DFT results

compound & symmetry & system & method & remark & ε_s \\
\hline
ordered MgSn₀.₅Si₀.₅As₂ & No. 82 & - & DFT (PBEsol) & doubtful & 14 \\
LiPbRhTi & No. 216 & +1% uniaxial strain along [001] & r2SCAN meta-GGA & - & 35 \\
Ba4CaTe5 & I4/mmm & - & r2SCAN meta-GGA & - & 17 \\
ordered BaS₀.₂₅Se₀.₇₅ & No. 47 & - & DFT (PBEsol) & - & 14 \\
BaBePH & P3m1 & - & r2SCAN meta-GGA & - & 14 \\
AlLuO₆Y₂ & No. 148 & -1% biaxial strain in the (10-10) plane & DFT (PBEsol) & - & 19 \\
CsVOBrCl3 & P1 & -1% biaxial strain in the (100) plane & DFT (PBEsol) & doubtful & 8 \\
Cs5CuSb2 & R-3m & - & DFT (PBEsol) & doubtful & 16 \\
AgCa₂F₈La & No. 139 & - & r2SCAN meta-GGA & - & 8 \\
LuO₈PSbY & No. 119 & on the lattice of YLuPAsO8 & r2SCAN meta-GGA & - & 12 \\
CsBeAs & P63/mmc & - & DFT (PBEsol) & doubtful & 13 \\
chalcopyrite AgAlS₂ & - & at 1.5 GPa & DFT (PBEsol) & - & 8 \\
ordered Cu₂CdSi₀.₅Ge₀.₅S₄ & No. 6 & - & DFT (PBEsol) & doubtful & 11 \\
gamma-GeMg₂O₄ & - & -1% biaxial strain in the (001) plane & DFT (PBEsol) & - & 8 \\
KSSeTl & No. 46 & +0.75% uniaxial strain along [010] & r2SCAN meta-GGA & - & 11 \\
Rb₃SeTaTe₃ & No. 160 & - & r2SCAN meta-GGA & - & 8 \\